When the band of the antisymmetric C-H stretch of CH3 bonded to N (2 modes per cell) at the reacting site after the step NMe2* → NMe* + CH3* (earlier: NMe2 is adsorbed alone) on bare Mo(110) (1.1 nm² cell) is calculated with GGA-PBEsol (remark: the product may have lower forms), the average bond length for the stretching mode is 1.106 Å. When the band of the Si-O stretch of OH bonded to Si (mixed with the motion of the slab's own bonds; bend of OH bonded to Si; the lower in wavenumber of 2 such; one mode per cell) at the reacting site after the step O-HfI3* + H2S → O-HfI2(SH)* + HI (earlier: HfI4 binds at O-H and loses I as HI) on α-cristobalite SiO2(101) with 4.9 single silanols per nm² (1.6 nm² cell) is calculated with GGA-PBEsol (remark: the product may have lower forms), the average bond length for the stretching mode is 1.624 Å. When the band of the Al-O stretch of O bonded to three Al and Hf (mixed with the Hf-O stretch of O bonded to Al and Hf; symmetric Hf-O stretch of O bonded to three Al and Hf; one mode per cell) at the reacting site after the step HfCl3* → HfCl2* + Cl* (earlier: HfCl4 dissociates at its bond to Cl) on bare α-Al2O3(0001) (1.4 nm² cell) is calculated with r²SCAN+rVV10 (remark: other bonds also changed, which the equation doesn't show; the product may have lower forms), the average bond length for the stretching mode is 1.853 Å, the axial component of the bond's Cartesian interatomic force constant is 6.9 eV/Å² and the weight of the assigned motion in the band is 33 %. We ran r²SCAN+rVV10 on the band of the Si-N stretch of NH2 bonded to Si (mixed with the motion of the slab's own bonds; 6 modes per cell) at the reacting site before the step N-H* + HfCl4 → N-HfCl3* + HCl on β-Si3N4(10-10) with 4.5 NH2 and 4.5 NH per nm² (1.3 nm² cell) and found that its average bond length for the stretching mode is 1.729 Å, its axial component of the bond's Cartesian interatomic force constant is 19.7 eV/Å² and its weight of the assigned motion in the band is 77 %.